{"formula": "triclinic SnPb2O4", "sg": "P1", "xc": "optB88-vdW", "remark": "doubtful: it includes the strain energy of another functional's geometry", "mixing enthalpy with respect to P21/c Sn3O4 and P21/c Pb3O4 [meV per atom]": -49.74}